First-principles data

cesium hexafluoroplatinate(IV) (space group P$\bar{3}$m1, No. 164) | r²SCAN | length of lattice vector a: 6.230 Å | lattice constant c: 4.981 Å; vs experiment: a = 6.22, c = 5.01 Å (trigonal)